Relaxed structures from a DFT study of these cases:
- a 2-atom Bi cluster on monolayer 1T-PtSe2
- a single Bi adatom on monolayer 1T-PtSe2
- a 3-atom Bi cluster on monolayer 1T-PtSe2
- a 4-atom Bi cluster on monolayer 1T-PtSe2
- a 5-atom Bi cluster on monolayer 1T-PtSe2
- a 6-atom Bi cluster on monolayer 1T-PtSe2

They can include metastable forms and reference structures, such as a clean host or a free molecule. Learned potentials proposed many of the starting structures, and made any amorphous part.

A slab (BiPt16Se32, net moment 3 μB), relaxed in r2SCAN+rVV10:
49
Lattice="14.7368 0 0 7.3684 12.7624 0 0 0 21.2" pbc="T T F"
Se 9.211 5.337 1.95
Se 7.387 8.498 1.948
Se 3.685 2.127 2.004
Se 7.375 2.118 2.017
Se 11.045 2.118 2.016
Se 14.736 2.126 2.004
Se 5.517 5.313 1.991
Se 12.904 5.312 1.992
Se 16.579 5.319 2.004
Se 11.038 8.499 1.951
Se 14.742 8.519 2.016
Se 18.417 8.52 2.017
Se 9.21 11.709 1.991
Se 12.906 11.698 2.016
Se 16.579 11.699 2.023
Se 20.251 11.697 2.017
Pt 3.683 -0.001 3.328
Pt 1.842 3.191 3.328
Pt 5.527 3.192 3.328
Pt 9.21 3.212 3.317
Pt 12.894 3.192 3.328
Pt 3.686 6.381 3.328
Pt 7.372 6.383 3.292
Pt 11.05 6.383 3.293
Pt 14.735 6.381 3.328
Pt 5.546 9.561 3.317
Pt 9.211 9.568 3.292
Pt 12.877 9.561 3.317
Pt 7.369 12.761 3.328
Pt 7.366 0.001 3.35
Pt 11.055 0.002 3.351
Pt 16.578 9.569 3.351
Se 7.372 4.272 4.639
Se 11.049 4.271 4.639
Se 5.544 7.439 4.638
Se 9.211 7.445 4.615
Se 12.878 7.439 4.639
Se 7.382 10.623 4.638
Se 11.04 10.624 4.639
Se 9.21 1.045 4.702
Se 1.842 1.062 4.652
Se 5.52 1.067 4.662
Se 12.9 1.067 4.662
Se 3.685 4.255 4.652
Se 14.736 4.255 4.652
Se 16.579 7.438 4.662
Se 14.751 10.644 4.7
Se 18.403 10.646 4.704
Bi 16.592 11.699 6.928

A slab (BiPt16Se32, net moment 3 μB), relaxed in r2SCAN+rVV10:
49
Lattice="14.7368 0 0 7.3684 12.7624 0 0 0 21.2" pbc="T T F"
Se 3.691 2.118 2.016
Se 7.362 2.118 2.016
Se 11.052 2.126 2.004
Se 14.738 2.126 2.004
Se 5.525 5.338 1.951
Se 9.219 5.313 1.992
Se 12.895 5.319 2.004
Se 16.57 5.312 1.992
Se 7.35 8.499 1.95
Se 11.057 8.519 2.016
Se 14.733 8.518 2.016
Se 18.435 8.5 1.953
Se 9.222 11.697 2.016
Se 12.895 11.699 2.022
Se 16.568 11.697 2.016
Se 20.264 11.709 1.992
Pt 3.682 0.001 3.35
Pt 7.371 0.001 3.349
Pt 1.843 3.192 3.328
Pt 5.527 3.212 3.317
Pt 9.21 3.192 3.328
Pt 12.895 3.191 3.328
Pt 3.687 6.383 3.294
Pt 7.365 6.383 3.293
Pt 11.051 6.381 3.328
Pt 14.739 6.381 3.328
Pt 5.526 9.568 3.294
Pt 9.192 9.561 3.317
Pt 12.895 9.569 3.349
Pt 16.596 9.562 3.319
Pt 7.368 12.761 3.328
Pt 18.422 12.761 3.328
Se 3.688 4.271 4.639
Se 7.365 4.271 4.639
Se 5.526 7.445 4.617
Se 9.194 7.439 4.639
Se 16.595 7.439 4.64
Se 7.355 10.624 4.639
Se 18.434 10.624 4.64
Se 5.527 1.046 4.7
Se 1.837 1.067 4.662
Se 9.216 1.067 4.662
Se 12.895 1.062 4.652
Se 11.052 4.255 4.652
Se 14.738 4.254 4.652
Se 12.895 7.439 4.662
Se 11.068 10.644 4.7
Se 14.723 10.643 4.698
Bi 12.871 11.708 6.943

A slab (BiPt16Se32, net moment 2.5 μB), relaxed in PBEsol:
49
Lattice="14.8016 0 0 7.4008 12.8186 0 0 0 21.2933" pbc="T T F"
Se 11.1 2.135 2.046
Se 14.804 2.136 2.048
Se 9.256 5.339 2.037
Se 12.953 5.344 2.048
Se 16.647 5.338 2.044
Se 5.548 5.379 1.999
Se 7.371 8.53 1.998
Se 18.539 8.523 2
Se 12.948 11.75 2.039
Se 20.353 11.756 2.04
Se 3.713 2.138 2.06
Se 7.387 2.14 2.054
Se 11.093 8.555 2.054
Se 14.813 8.557 2.062
Se 9.256 11.74 2.057
Se 16.648 11.734 2.059
Pt 3.697 0.001 3.347
Pt 7.403 0.004 3.341
Pt 1.852 3.207 3.345
Pt 5.551 3.237 3.338
Pt 9.249 3.208 3.34
Pt 12.951 3.205 3.34
Pt 3.705 6.411 3.323
Pt 7.396 6.413 3.315
Pt 11.098 6.41 3.341
Pt 14.805 6.41 3.346
Pt 5.552 9.609 3.32
Pt 9.225 9.599 3.336
Pt 12.948 9.61 3.344
Pt 16.684 9.595 3.342
Pt 7.4 12.816 3.343
Pt 18.504 12.816 3.342
Se 1.849 1.068 4.639
Se 9.251 1.069 4.634
Se 12.951 1.069 4.636
Se 3.703 4.289 4.633
Se 7.4 4.291 4.627
Se 11.101 4.273 4.634
Se 14.8 4.272 4.638
Se 5.553 7.478 4.619
Se 9.235 7.471 4.627
Se 12.95 7.478 4.638
Se 16.669 7.469 4.634
Se 7.388 10.673 4.63
Se 18.519 10.673 4.631
Se 5.552 1.014 4.687
Se 11.141 10.705 4.684
Se 14.744 10.717 4.691
Bi 12.999 11.74 6.772

A slab (BiPt16Se32, net moment 2.5 μB), relaxed in rev-vdW-DF2:
49
Lattice="14.8747 0 0 7.4374 12.8819 0 0 0 21.3984" pbc="T T F"
Se 3.73 2.146 2.042
Se 7.427 2.145 2.044
Se 11.155 2.145 2.035
Se 14.876 2.145 2.034
Se 5.578 5.4 1.974
Se 9.303 5.363 2.023
Se 13.015 5.369 2.034
Se 16.727 5.363 2.021
Se 7.397 8.569 1.976
Se 11.149 8.599 2.045
Se 14.882 8.598 2.042
Se 18.626 8.572 1.977
Se 9.303 11.798 2.047
Se 13.017 11.809 2.036
Se 16.728 11.8 2.047
Se 20.453 11.817 2.027
Pt 5.578 3.251 3.349
Pt 3.723 6.443 3.326
Pt 7.431 6.443 3.328
Pt 5.577 9.658 3.334
Pt 3.716 0.003 3.368
Pt 7.441 0.002 3.37
Pt 1.861 3.223 3.358
Pt 9.295 3.223 3.36
Pt 13.015 3.221 3.359
Pt 11.153 6.441 3.36
Pt 14.878 6.441 3.358
Pt 9.264 9.643 3.352
Pt 16.763 9.645 3.352
Pt 13.018 9.657 3.366
Pt 7.436 12.88 3.362
Pt 18.595 12.88 3.363
Se 5.577 1.033 4.737
Se 1.858 1.076 4.689
Se 9.299 1.076 4.691
Se 13.016 1.074 4.687
Se 3.722 4.312 4.672
Se 7.434 4.312 4.673
Se 11.155 4.294 4.685
Se 14.876 4.294 4.684
Se 5.577 7.513 4.658
Se 9.277 7.506 4.674
Se 13.016 7.512 4.687
Se 16.753 7.506 4.673
Se 7.422 10.723 4.678
Se 18.607 10.724 4.679
Se 11.206 10.762 4.743
Se 14.837 10.756 4.738
Bi 12.98 11.779 6.871

A slab (Bi2Pt16Se32), relaxed in r2SCAN+rVV10:
50
Lattice="14.7368 0 0 7.3684 12.7624 0 0 0 21.2" pbc="T T F"
Se 9.192 5.409 1.91
Se 7.412 8.473 1.932
Se 11.01 8.489 1.931
Se 3.683 2.128 2.012
Se 7.366 2.104 2.019
Se 11.055 2.094 2.019
Se 14.744 2.126 2.007
Se 5.516 5.308 2.001
Se 12.897 5.315 1.982
Se 16.581 5.314 2.009
Se 14.753 8.526 2.026
Se 18.399 8.508 2.008
Se 9.21 11.709 1.993
Se 12.91 11.708 2.023
Se 20.239 11.725 2.014
Se 16.583 11.704 2.056
Pt 3.681 -0.001 3.334
Pt 14.736 0.002 3.332
Pt 1.843 3.191 3.339
Pt 5.528 3.189 3.337
Pt 9.215 3.21 3.278
Pt 12.895 3.194 3.321
Pt 3.682 6.379 3.336
Pt 7.367 6.383 3.304
Pt 11.045 6.386 3.285
Pt 14.731 6.381 3.324
Pt 5.559 9.551 3.28
Pt 9.213 9.565 3.293
Pt 12.871 9.559 3.303
Pt 7.363 0.003 3.378
Pt 11.048 0.017 3.396
Pt 16.578 9.566 3.379
Se 7.39 4.266 4.626
Se 11.038 4.27 4.614
Se 5.543 7.444 4.641
Se 9.213 7.443 4.617
Se 12.873 7.439 4.632
Se 7.376 10.615 4.626
Se 11.042 10.618 4.634
Se 18.474 10.604 4.64
Se 1.839 1.059 4.66
Se 5.514 1.068 4.677
Se 9.204 1.079 4.724
Se 12.912 1.083 4.68
Se 3.688 4.258 4.662
Se 14.729 4.26 4.651
Se 16.572 7.428 4.675
Se 14.739 10.628 4.712
Bi 15.944 11.966 7.054
Bi 18.248 10.45 7.374

A slab (Bi2Pt16Se32), relaxed in r2SCAN+rVV10:
50
Lattice="14.7368 0 0 7.3684 12.7624 0 0 0 21.2" pbc="T T F"
Se 3.688 2.125 1.997
Se 7.366 2.126 2.006
Se 11.046 2.124 1.997
Se 14.733 2.144 1.973
Se 5.532 5.323 2.01
Se 9.204 5.317 2.003
Se 12.908 5.306 1.974
Se 16.57 5.313 1.978
Se 7.372 8.51 2.02
Se 11.043 8.514 2.008
Se 14.736 8.512 1.997
Se 18.428 8.51 2.009
Se 9.212 11.687 2.006
Se 12.895 11.699 2.005
Se 16.576 11.698 2.004
Se 20.259 11.695 1.999
Pt 3.684 0 3.328
Pt 7.368 0 3.332
Pt 11.051 0 3.327
Pt 14.736 0.008 3.307
Pt 5.525 3.191 3.33
Pt 9.21 3.19 3.329
Pt 12.894 3.19 3.314
Pt 16.577 3.192 3.311
Pt 7.372 6.38 3.342
Pt 11.06 6.375 3.31
Pt 14.738 6.378 3.311
Pt 18.414 6.377 3.32
Pt 5.528 9.577 3.34
Pt 12.895 9.571 3.329
Pt 16.579 9.571 3.328
Pt 9.211 9.573 3.352
Se 1.836 1.069 4.639
Se 12.899 1.068 4.641
Se 3.676 4.252 4.647
Se 11.059 4.254 4.643
Se 14.737 4.254 4.636
Se 12.898 7.436 4.641
Se 16.573 7.439 4.646
Se 5.524 1.065 4.654
Se 9.212 1.064 4.655
Se 7.369 4.251 4.661
Se 5.522 7.445 4.666
Se 9.231 7.429 4.665
Se 11.059 10.639 4.663
Se 14.737 10.633 4.654
Se 18.419 10.637 4.659
Se 7.365 10.663 4.662
Bi 7.308 8.393 7.346
Bi 5.869 7.166 9.251

A slab (Bi2Pt16Se32), relaxed in r2SCAN+rVV10:
50
Lattice="14.7368 0 0 7.3684 12.7624 0 0 0 21.2" pbc="T T F"
Se 18.427 8.556 1.914
Se 16.624 11.679 1.913
Se 20.242 11.687 1.93
Se 7.346 2.141 2.025
Se 11.053 2.144 1.99
Se 14.758 2.148 2.021
Se 5.527 5.29 2.025
Se 9.211 5.318 2.011
Se 12.889 5.316 2.008
Se 16.58 5.285 2.028
Se 7.383 8.5 1.99
Se 11.049 8.505 2.008
Se 14.727 8.503 1.979
Se 9.238 11.705 2.02
Se 12.867 11.718 2.029
Se 3.686 2.129 2.072
Pt 9.212 3.19 3.332
Pt 12.894 3.193 3.336
Pt 7.368 6.382 3.332
Pt 11.052 6.381 3.337
Pt 14.736 6.385 3.323
Pt 18.419 6.399 3.292
Pt 9.212 9.569 3.336
Pt 12.898 9.57 3.323
Pt 16.584 9.575 3.272
Pt 20.259 9.574 3.28
Pt 22.075 12.744 3.294
Pt 14.753 12.752 3.292
Pt 18.421 12.758 3.279
Pt 5.534 3.195 3.393
Pt 16.58 3.203 3.398
Pt 11.061 12.757 3.397
Se 1.785 1.031 4.647
Se 9.22 1.041 4.623
Se 12.878 1.046 4.633
Se 12.902 7.449 4.65
Se 5.511 7.464 4.622
Se 16.588 7.466 4.621
Se 7.345 10.629 4.633
Se 14.761 10.633 4.621
Se 18.418 10.634 4.595
Se 5.544 1.054 4.722
Se 3.687 4.277 4.722
Se 7.388 4.265 4.681
Se 11.053 4.25 4.659
Se 14.72 4.274 4.682
Se 9.207 7.447 4.659
Se 11.06 10.612 4.682
Bi 4.273 2.447 7.099
Bi 1.913 1.05 7.426

A slab (Bi2Pt16Se32), relaxed in r2SCAN+rVV10:
50
Lattice="14.7368 0 0 7.3684 12.7624 0 0 0 21.2" pbc="T T F"
Se 7.411 2.097 1.901
Se 11.018 2.099 1.914
Se 16.581 11.716 1.929
Se 3.657 2.143 2.025
Se 14.759 2.142 2.028
Se 5.494 5.338 2.031
Se 9.209 5.331 1.976
Se 12.925 5.329 2.029
Se 7.369 8.514 2.012
Se 11.05 8.515 2.007
Se 14.73 8.48 2.021
Se 18.431 8.477 2.026
Se 9.21 11.697 2.012
Se 12.88 11.691 1.985
Se 20.279 11.687 1.992
Se 16.58 5.315 2.075
Pt -0.001 -0.001 3.333
Pt 3.685 0.001 3.329
Pt 7.373 0.004 3.271
Pt 11.05 0.002 3.278
Pt 5.541 3.184 3.286
Pt 9.21 3.184 3.266
Pt 12.876 3.181 3.295
Pt 7.372 6.38 3.325
Pt 11.049 6.379 3.32
Pt 5.53 9.57 3.341
Pt 9.21 9.573 3.34
Pt 12.892 9.572 3.332
Pt 16.579 9.605 3.298
Pt 1.842 3.181 3.397
Pt 3.694 6.374 3.404
Pt 14.727 6.378 3.398
Se 5.552 1.069 4.615
Se 9.209 1.067 4.588
Se 12.87 1.065 4.624
Se 7.382 4.232 4.616
Se 11.035 4.236 4.62
Se 9.212 7.434 4.65
Se 14.741 10.661 4.63
Se 18.414 10.661 4.635
Se 1.842 1.04 4.681
Se 3.703 4.239 4.729
Se 14.721 4.248 4.726
Se 5.551 7.448 4.688
Se 12.868 7.451 4.68
Se 16.578 7.506 4.651
Se 7.365 10.638 4.663
Se 11.059 10.639 4.657
Bi 16.553 4.649 7.09
Bi 16.538 7.397 7.418

A slab (Bi2Pt16Se32), relaxed in r2SCAN+rVV10:
50
Lattice="14.7368 0 0 7.3684 12.7624 0 0 0 21.2" pbc="T T F"
Se 3.69 2.123 1.998
Se 7.367 2.126 2.004
Se 11.049 2.126 1.991
Se 14.74 2.134 1.974
Se 5.532 5.323 2.01
Se 9.203 5.32 2.003
Se 12.902 5.316 1.975
Se 16.569 5.312 1.978
Se 7.372 8.509 2.024
Se 11.043 8.515 2.012
Se 14.736 8.515 1.998
Se 18.428 8.51 2.009
Se 9.214 11.686 2.009
Se 12.895 11.698 2.006
Se 16.577 11.698 2.002
Se 20.261 11.693 1.999
Pt 3.684 -0.001 3.33
Pt 7.368 -0.001 3.33
Pt 11.052 0.001 3.323
Pt 14.736 0.005 3.31
Pt 1.842 3.19 3.311
Pt 5.527 3.19 3.33
Pt 9.211 3.189 3.325
Pt 12.897 3.192 3.306
Pt 7.37 6.379 3.344
Pt 11.058 6.377 3.313
Pt 14.736 6.381 3.311
Pt 18.413 6.377 3.318
Pt 12.894 9.572 3.331
Pt 16.579 9.572 3.329
Pt 20.263 9.576 3.341
Pt 9.21 9.572 3.354
Se 1.836 1.068 4.643
Se 12.898 1.069 4.637
Se 3.676 4.251 4.646
Se 11.06 4.253 4.639
Se 14.737 4.254 4.631
Se 12.897 7.437 4.645
Se 16.573 7.439 4.646
Se 5.525 1.064 4.655
Se 9.213 1.064 4.651
Se 7.37 4.248 4.661
Se 5.52 7.444 4.667
Se 9.228 7.427 4.667
Se 11.057 10.638 4.667
Se 14.737 10.634 4.655
Se 18.418 10.64 4.658
Se 7.362 10.663 4.663
Bi 7.275 8.356 7.436
Bi 5.851 7.059 9.311

A slab (Bi2Pt16Se32), relaxed in r2SCAN+rVV10:
50
Lattice="14.7368 0 0 7.3684 12.7624 0 0 0 21.2" pbc="T T F"
Se 3.683 2.126 2.002
Se 7.367 2.143 1.99
Se 11.054 2.127 2.001
Se 14.737 2.126 2.004
Se 5.528 5.315 1.995
Se 9.21 5.319 1.996
Se 12.895 5.317 2.002
Se 16.576 5.316 2.003
Se 7.368 8.505 1.994
Se 11.044 8.502 1.992
Se 14.734 8.505 2.001
Se 18.424 8.505 1.995
Se 9.211 11.7 2.001
Se 12.898 11.697 2.005
Se 16.58 11.701 2.001
Se 20.263 11.701 2.003
Pt 0.001 0 3.33
Pt 3.685 0 3.328
Pt 7.371 0.013 3.321
Pt 11.053 0.002 3.33
Pt 1.842 3.19 3.33
Pt 5.526 3.192 3.326
Pt 9.211 3.193 3.324
Pt 12.895 3.191 3.329
Pt 3.685 6.381 3.323
Pt 7.368 6.381 3.323
Pt 11.052 6.381 3.325
Pt 14.735 6.38 3.332
Pt 5.527 9.571 3.323
Pt 9.208 9.57 3.321
Pt 12.887 9.563 3.324
Pt 16.582 9.57 3.321
Se 7.37 4.256 4.65
Se 5.528 7.443 4.649
Se 9.209 7.444 4.649
Se 11.048 10.632 4.649
Se 14.739 10.636 4.638
Se 1.845 1.063 4.655
Se 5.528 1.067 4.653
Se 9.211 1.07 4.655
Se 12.896 1.064 4.656
Se 3.686 4.255 4.653
Se 11.052 4.255 4.652
Se 14.737 4.253 4.657
Se 12.891 7.441 4.658
Se 16.582 7.444 4.654
Se 7.369 10.633 4.651
Se 18.423 10.634 4.653
Bi 15.873 9.858 7.531
Bi 13.94 10.937 9.05

A slab (Bi2Pt16Se32), relaxed in PBEsol:
50
Lattice="14.8016 0 0 7.4008 12.8186 0 0 0 21.2933" pbc="T T F"
Se 11.103 2.153 2.033
Se 7.416 8.538 2.031
Se 14.792 8.54 2.027
Se 18.506 8.594 1.961
Se 16.695 11.73 1.963
Se 20.329 11.738 1.972
Se 3.701 2.138 2.113
Se 7.378 2.148 2.069
Se 14.824 2.158 2.065
Se 5.55 5.314 2.067
Se 9.252 5.341 2.052
Se 12.949 5.34 2.053
Se 16.653 5.307 2.075
Se 11.099 8.544 2.052
Se 9.279 11.758 2.063
Se 12.925 11.77 2.076
Pt 9.253 3.204 3.345
Pt 12.951 3.207 3.35
Pt 7.401 6.411 3.343
Pt 11.101 6.409 3.349
Pt 14.802 6.412 3.34
Pt 18.501 6.428 3.306
Pt 9.253 9.613 3.348
Pt 12.954 9.613 3.339
Pt 16.657 9.616 3.29
Pt 20.349 9.617 3.293
Pt 14.819 12.808 3.309
Pt 18.503 12.814 3.294
Pt 22.171 12.801 3.307
Pt 5.559 3.209 3.405
Pt 16.654 3.213 3.417
Pt 11.108 12.815 3.415
Se 1.795 1.036 4.637
Se 9.262 1.047 4.607
Se 12.935 1.05 4.616
Se 11.102 4.27 4.641
Se 5.536 7.497 4.604
Se 9.248 7.48 4.64
Se 12.957 7.481 4.634
Se 16.663 7.498 4.607
Se 7.377 10.676 4.615
Se 14.825 10.68 4.609
Se 18.501 10.681 4.581
Se 5.562 1.063 4.71
Se 3.704 4.289 4.71
Se 7.42 4.285 4.662
Se 14.785 4.29 4.669
Se 11.106 10.659 4.667
Bi 4.313 2.476 7.037
Bi 1.945 1.097 7.401

A slab (Bi2Pt16Se32), relaxed in rev-vdW-DF2:
50
Lattice="14.8747 0 0 7.4374 12.8819 0 0 0 21.3984" pbc="T T F"
Se 18.6 8.636 1.943
Se 16.78 11.789 1.942
Se 11.157 2.164 2.019
Se 9.298 5.368 2.041
Se 13.01 5.366 2.038
Se 7.452 8.579 2.02
Se 11.152 8.585 2.038
Se 14.865 8.583 2.009
Se 9.325 11.814 2.05
Se 20.432 11.796 1.959
Se 3.72 2.149 2.102
Se 7.414 2.161 2.055
Se 14.896 2.169 2.051
Se 5.578 5.34 2.055
Se 16.735 5.334 2.058
Se 12.987 11.827 2.059
Pt 18.592 6.459 3.322
Pt 16.74 9.665 3.302
Pt 20.449 9.663 3.31
Pt 14.891 12.871 3.323
Pt 18.593 12.877 3.31
Pt 22.282 12.864 3.324
Pt 5.586 3.225 3.424
Pt 9.298 3.22 3.364
Pt 13.015 3.223 3.367
Pt 16.735 3.233 3.43
Pt 7.437 6.442 3.363
Pt 11.156 6.441 3.368
Pt 14.874 6.445 3.354
Pt 9.298 9.659 3.367
Pt 13.019 9.659 3.354
Pt 11.164 12.877 3.429
Se 18.59 10.733 4.627
Se 1.802 1.041 4.679
Se 9.306 1.05 4.655
Se 12.999 1.056 4.665
Se 7.457 4.305 4.713
Se 11.157 4.29 4.691
Se 14.858 4.314 4.715
Se 5.562 7.534 4.655
Se 9.293 7.517 4.692
Se 13.023 7.519 4.682
Se 16.743 7.536 4.653
Se 7.414 10.729 4.665
Se 11.164 10.711 4.715
Se 14.899 10.732 4.653
Se 5.596 1.064 4.755
Se 3.721 4.317 4.755
Bi 4.313 2.47 7.155
Bi 1.931 1.059 7.485

A slab (Bi2Pt16Se32), relaxed in PBEsol:
50
Lattice="14.8016 0 0 7.4008 12.8186 0 0 0 21.2933" pbc="T T F"
Se 3.708 2.131 2.037
Se 7.4 2.136 2.048
Se 11.095 2.135 2.035
Se 14.804 2.15 2.001
Se 12.964 5.338 2.008
Se 16.638 5.334 2.013
Se 14.8 8.554 2.042
Se 9.255 11.735 2.05
Se 12.953 11.749 2.048
Se 16.649 11.748 2.046
Se 20.349 11.736 2.047
Se 5.562 5.348 2.06
Se 9.239 5.349 2.059
Se 7.4 8.546 2.082
Se 11.088 8.55 2.062
Se 18.515 8.55 2.061
Pt 7.401 -0.001 3.344
Pt 11.1 0.001 3.336
Pt 14.801 0.011 3.311
Pt 1.85 3.204 3.316
Pt 5.551 3.204 3.344
Pt 9.251 3.204 3.341
Pt 12.956 3.207 3.31
Pt 11.113 6.4 3.329
Pt 14.801 6.408 3.321
Pt 18.491 6.401 3.33
Pt 12.95 9.614 3.347
Pt 16.652 9.613 3.345
Pt 11.102 12.816 3.341
Pt 7.401 6.407 3.377
Pt 9.249 9.618 3.374
Pt 20.353 9.62 3.374
Se 1.843 1.075 4.618
Se 5.548 1.068 4.636
Se 9.254 1.068 4.636
Se 12.957 1.078 4.614
Se 3.688 4.268 4.627
Se 11.115 4.265 4.623
Se 14.802 4.27 4.612
Se 12.958 7.468 4.628
Se 16.645 7.469 4.628
Se 14.802 10.681 4.638
Se 18.493 10.692 4.647
Se 7.402 4.261 4.652
Se 5.535 7.472 4.666
Se 9.27 7.467 4.665
Se 7.4 10.723 4.651
Se 11.107 10.688 4.652
Bi 7.358 8.306 7.147
Bi 7.035 6.766 9.295

A slab (Bi2Pt16Se32), relaxed in rev-vdW-DF2:
50
Lattice="14.8747 0 0 7.4374 12.8819 0 0 0 21.3984" pbc="T T F"
Se 3.723 2.144 2.029
Se 7.435 2.147 2.033
Se 11.152 2.146 2.024
Se 14.875 2.162 2.004
Se 5.584 5.372 2.039
Se 9.29 5.367 2.031
Se 13.029 5.36 2.006
Se 16.721 5.361 2.011
Se 7.443 8.59 2.047
Se 11.146 8.596 2.041
Se 14.873 8.593 2.03
Se 18.599 8.59 2.037
Se 9.301 11.794 2.037
Se 13.014 11.807 2.035
Se 16.732 11.806 2.032
Se 20.448 11.805 2.024
Pt 14.874 0.008 3.334
Pt 1.859 3.221 3.346
Pt 13.016 3.221 3.343
Pt 11.164 6.434 3.339
Pt 14.875 6.44 3.347
Pt 18.585 6.436 3.348
Pt 3.718 -0.001 3.361
Pt 7.437 0 3.36
Pt 11.155 0.001 3.355
Pt 5.578 3.22 3.362
Pt 9.296 3.219 3.357
Pt 7.44 6.44 3.373
Pt 5.58 9.666 3.368
Pt 9.295 9.661 3.388
Pt 13.015 9.661 3.364
Pt 16.734 9.661 3.361
Se 1.852 1.077 4.675
Se 5.578 1.074 4.687
Se 9.298 1.073 4.685
Se 13.02 1.077 4.671
Se 3.711 4.293 4.681
Se 7.439 4.29 4.692
Se 11.162 4.294 4.674
Se 14.874 4.293 4.671
Se 5.573 7.516 4.695
Se 9.315 7.496 4.698
Se 13.015 7.506 4.678
Se 16.731 7.509 4.681
Se 11.161 10.739 4.699
Se 14.876 10.735 4.688
Se 18.592 10.739 4.688
Se 7.43 10.764 4.693
Bi 7.363 8.427 7.384
Bi 5.977 7.06 9.223

A slab (Bi3Pt16Se32, net moment 1 μB), relaxed in r2SCAN+rVV10:
51
Lattice="14.7368 0 0 7.3684 12.7624 0 0 0 21.2" pbc="T T F"
Se 12.892 5.374 1.942
Se 3.681 2.127 2.013
Se 7.375 2.111 2.018
Se 11.069 2.089 2.028
Se 14.728 2.111 2.026
Se 5.524 5.306 1.999
Se 16.577 5.302 1.997
Se 9.2 5.369 1.952
Se 7.407 8.485 1.959
Se 11.06 8.519 1.963
Se 14.73 8.518 1.979
Se 18.422 8.496 1.983
Se 9.206 11.71 2
Se 12.898 11.708 2.007
Se 16.591 11.72 2.041
Se 20.234 11.725 2.041
Pt 3.682 0 3.333
Pt 5.53 3.187 3.334
Pt 9.221 3.2 3.31
Pt 12.893 3.22 3.31
Pt 16.575 3.187 3.34
Pt 3.682 6.372 3.32
Pt 7.37 6.383 3.313
Pt 11.05 6.394 3.292
Pt 14.731 6.386 3.303
Pt 5.547 9.547 3.303
Pt 9.217 9.572 3.305
Pt 12.893 9.573 3.317
Pt 16.568 9.558 3.318
Pt 11.041 0.008 3.417
Pt 7.371 12.747 3.357
Pt 14.728 12.751 3.357
Se 7.38 4.266 4.639
Se 11.049 4.288 4.623
Se 14.726 4.276 4.637
Se 5.532 7.429 4.642
Se 9.217 7.447 4.631
Se 12.889 7.443 4.628
Se 16.574 7.437 4.642
Se 11.049 10.628 4.645
Se 18.429 10.574 4.622
Se 1.845 1.056 4.668
Se 5.52 1.062 4.668
Se 9.178 1.087 4.702
Se 12.92 1.077 4.718
Se 3.687 4.256 4.657
Se 7.37 10.602 4.657
Se 14.734 10.613 4.671
Bi 18.229 10.356 7.488
Bi 12.53 0.028 7.644
Bi 9.607 0.195 7.666

A slab (Bi3Pt16Se32, net moment 1 μB), relaxed in r2SCAN+rVV10:
51
Lattice="14.7368 0 0 7.3684 12.7624 0 0 0 21.2" pbc="T T F"
Se 7.42 8.467 1.941
Se 3.673 2.128 2.006
Se 11.052 2.116 1.998
Se 14.742 2.126 2.01
Se 7.368 2.17 1.971
Se 5.546 5.301 1.972
Se 9.213 5.322 1.964
Se 12.9 5.312 1.996
Se 16.569 5.33 2.02
Se 11.056 8.496 1.97
Se 14.756 8.501 2.029
Se 18.416 8.538 2.022
Se 9.2 11.708 1.997
Se 12.89 11.708 1.993
Se 16.573 11.672 2.036
Se 20.248 11.7 2.019
Pt 3.678 0.001 3.328
Pt 7.355 0.029 3.318
Pt 11.04 0.006 3.349
Pt 14.732 0 3.337
Pt 5.525 3.193 3.319
Pt 9.213 3.198 3.311
Pt 12.893 3.188 3.324
Pt 16.579 3.198 3.34
Pt 3.699 6.39 3.318
Pt 7.375 6.373 3.306
Pt 11.052 6.376 3.309
Pt 5.559 9.561 3.307
Pt 9.213 9.565 3.297
Pt 12.881 9.567 3.313
Pt 14.722 6.377 3.353
Pt 16.579 9.555 3.39
Se 3.699 4.263 4.65
Se 7.371 4.256 4.641
Se 11.049 4.254 4.643
Se 5.551 7.437 4.637
Se 9.213 7.443 4.625
Se 7.385 10.62 4.637
Se 11.045 10.628 4.641
Se 14.697 10.644 4.636
Se 1.842 1.065 4.656
Se 5.516 1.079 4.652
Se 9.192 1.077 4.665
Se 12.887 1.069 4.661
Se 14.727 4.247 4.667
Se 16.596 7.409 4.692
Se 12.869 7.45 4.659
Se 18.428 10.66 4.705
Bi 17.203 11.325 7.449
Bi 14.462 10.177 7.485
Bi 16.763 8.45 7.693

A slab (Bi3Pt16Se32, net moment 1 μB), relaxed in r2SCAN+rVV10:
51
Lattice="14.7368 0 0 7.3684 12.7624 0 0 0 21.2" pbc="T T F"
Se 7.372 2.129 1.995
Se 11.053 2.127 2.006
Se 14.734 2.125 2.009
Se 3.673 2.153 1.979
Se 5.518 5.312 1.974
Se 9.221 5.324 2.011
Se 12.891 5.316 2.008
Se 16.582 5.32 1.979
Se 7.375 8.513 2.004
Se 11.042 8.511 2.025
Se 14.751 8.488 1.979
Se 18.411 8.505 1.974
Se 9.21 11.687 2.027
Se 12.894 11.699 1.996
Se 16.583 11.702 1.995
Se 20.274 11.706 2.011
Pt 0.005 0.002 3.346
Pt 3.693 0.007 3.318
Pt 7.373 0.002 3.321
Pt 11.054 0 3.33
Pt 5.523 3.194 3.312
Pt 9.211 3.192 3.33
Pt 12.894 3.19 3.335
Pt 16.576 3.198 3.32
Pt 3.685 6.382 3.305
Pt 7.361 6.378 3.315
Pt 11.057 6.383 3.347
Pt 14.741 6.375 3.319
Pt 12.904 9.575 3.317
Pt 16.579 9.568 3.312
Pt 20.257 9.568 3.315
Pt 9.202 9.565 3.359
Se 5.529 1.07 4.641
Se 3.684 4.261 4.635
Se 7.361 4.255 4.644
Se 5.52 7.441 4.641
Se 16.584 7.441 4.634
Se 14.743 10.634 4.641
Se 18.417 10.628 4.643
Se 1.861 1.07 4.662
Se 9.211 1.063 4.652
Se 12.894 1.066 4.662
Se 11.054 4.251 4.663
Se 14.738 4.256 4.657
Se 9.188 7.424 4.674
Se 12.91 7.458 4.661
Se 7.341 10.627 4.673
Se 11.054 10.631 4.675
Bi 11.299 9.099 7.526
Bi 9.745 11.657 7.546
Bi 8.415 9.094 7.651
